Calculated properties

According to r²SCAN+rVV10, cubic Br6Cs2HgTe (Fm-3m) has a Hg 5d partial density of states at the Fermi level per eV per Hg atom of 0.001, a Te 5s partial density of states at the Fermi level per eV per Te atom of 0.00, a Te 5p partial density of states at the Fermi level per eV per Te atom of 0.17 and a Br 4p partial density of states at the Fermi level per eV per Br atom of 0.018. According to r2SCAN, tetragonal In3MgPt12 (P4/mmm) has a Pt 5d partial density of states at the Fermi level per eV per Pt atom of 0.90, an In 5s partial density of states at the Fermi level per eV per In atom of 0.16 and an In 5p partial density of states at the Fermi level per eV per In atom of 0.10.